First-principles data

KNi$_{2}$P$_{2}$ [Cmcm] by r2SCAN -> crystal density 3.84 g/cm^3, ΔE vs. competing phases -59 meV atom⁻¹, energy of cohesion 3.99 eV per atom, D(E$_{F}$) 0.271 per eV per atom
RbGd2SbS2 [P63/mmc] by PBE -> cell volume per atom 29.7 Å³/atom
Cs$_{2}$NbClF$_{6}$ [Fmm2] by r2SCAN+rVV10 -> crystal density 3.24 g/cm^3, ΔE vs. competing phases 60 meV atom⁻¹, energy of cohesion 4.67 eV per atom
TlLuMg3S5 [R3m] by HSE06 with spin-orbit coupling -> E$_{g}$,dir − E$_{g}$ (HSE06+SOC) 1.27 eV, HSE06 energy gap without minus with spin-orbit interaction 0.37 eV
D022 HfAl$_{3}$ by r2SCAN -> shear elastic modulus 94 GPa, E-modulus 221 GPa
Zn(NH2)2 [I-42d] by PBE -> magnetic moment per atom 0.00 Bohr magnetons per atom
NaCdF$_{3}$ [Pnma] by r2SCAN -> cell volume per atom 13.9 Å³/atom
MgCuAgBe$_{3}$ [R3m] by r2SCAN -> formation enthalpy -0.07 eV per atom
SmHoIn$_{2}$O$_{6}$ [Amm2], gap: HSE06, wavelength: 589, thickness: 500 by PBE with independent particles and HSE06's gap, where absorption reaches 1 per μm (remark: by direct transitions alone, 0.18 eV above the indirect gap) -> absorption onset (α = 1 μm⁻¹) 4.39 eV
Lu$_{2}$Au$_{2}$In [P4/mbm] by r2SCAN -> crystal density 12.90 g/cm^3, ΔE vs. competing phases -14 meV atom⁻¹, energy of cohesion 4.45 eV per atom, D(E$_{F}$) 0.47 per eV per atom
Hf$_{2}$TcOs [Fm$\bar{3}$m] by PBEsol -> cell volume per atom 16.7 Å³/atom
K$_{4}$PbO$_{4}$ [P$\bar{1}$] by HSE06 -> calculated minimum vertical gap between the valence and conduction bands 3.23 eV